Simulation summary

Within rVV10, Cd₂SSe (space group P4/mmm, tetragonal) is found to have a density of states within about 0.4 eV of the Fermi level of 0.296 states/eV per atom, a shear modulus (Hill average) of 30.92 GPa, a Young's modulus (Hill average) of 80.33 GPa and a Poisson's ratio (Hill average) of 0.299.
MoRe₂O₉ (space group I4/mmm, tetragonal) (I4/mmm-ordered, unlike-pair fraction 56%) was studied in DFT (LDA), where its density of states within about 0.4 eV of the Fermi level equals 0.179 states/eV per atom and its energy relative to the P4/mmm order equals -9.497 meV/atom.
Ni₄CoSi₁₀ (space group I4/m, tetragonal) was studied in LAK, where its density of states within about 0.4 eV of the Fermi level equals 0.180 states/eV per atom.
Within revPBE, Ni₄TiAs₂ (space group P4₂/mnm, tetragonal) (-1.5% [110] uniaxial strain) is found to have a density of states within about 0.4 eV of the Fermi level of 0.792 states/eV per atom.
Within vdW-DF-C09, NbTaHfC₃ (space group P3̄m1, trigonal) (P3̄m1-ordered, unlike-pair fraction 33%) is found to have a density of states within about 0.4 eV of the Fermi level of 0.301 states/eV per atom.
Within WC, ZrNb3O8 (space group Pmmm) (on the lattice of ZrHf3O8) is found to have a density of states within about 0.4 eV of the Fermi level of 0.644 states/eV per atom.
Within DFT (LDA), Ga3P2Sb (space group P2/m) (on the lattice of Ga3As2Sb) is found to have a density of states within about 0.4 eV of the Fermi level of 0.509 states/eV per atom.
Within r2SCAN+rVV10, Sn₂Si₄C₅Ge (space group P3m1, trigonal) is found to have a density of states within about 0.4 eV of the Fermi level of 0.144 states/eV per atom.
ScBP₂ (space group Amm2, orthorhombic) (P = 8 GPa) was studied in TPSS, where its density of states within about 0.4 eV of the Fermi level equals 0.217 states/eV per atom.
Within DFT (PBEsol), Bi₂Rh (space group P2₁/c, monoclinic) ((001) biaxial strain, ε = -3%) is found to have a density of states within about 0.4 eV of the Fermi level of 0.358 states/eV per atom, an energy relative to the unstrained cell of 26.09 meV/atom and a mean in-plane stress, positive in tension of -5.813 GPa.
Within DFT (PBEsol), Al₂In₄Sb₂PN₃ (space group Pm, monoclinic) (fixed Ga₄Al₂Sb₂PN₃ cell) is found to have a density of states within about 0.4 eV of the Fermi level of 0.283 states/eV per atom.
Within DFT (PBEsol), PdMgTe₄ (space group P2₁/c, monoclinic) ((010) biaxial strain, ε = -0.5%) is found to have a density of states within about 0.4 eV of the Fermi level of 0.458 states/eV per atom, an energy relative to the unstrained cell of 0.297 meV/atom and a mean in-plane stress, positive in tension of -0.379 GPa.
Within DFT (PBE), VMo₂WS₈ (space group Imm2, orthorhombic) is found to have a density of states within about 0.4 eV of the Fermi level of 0.231 states/eV per atom.
NbMo₂TiS₈ (space group P3m1, trigonal) (-2% [11̄00] uniaxial strain) was studied in PBE+D3(BJ), where its density of states within about 0.4 eV of the Fermi level equals 0.292 states/eV per atom, its energy relative to the unstrained cell equals 4.245 meV/atom and its uniaxial stress, positive in tension equals -3.638 GPa.
Within vdW-DF-C09, Hf3Al3C5 (space group P63/mmc) is found to have a density of states within about 0.4 eV of the Fermi level of 0.083 states/eV per atom.
NiTi₂ (space group Fd3̄m, cubic) (P = 3 GPa) was studied in WC (remark: doubtful: the average over energy may be far from the value at the Fermi level itself, and can even change the other way), where its density of states within about 0.4 eV of the Fermi level equals 1.448 states/eV per atom.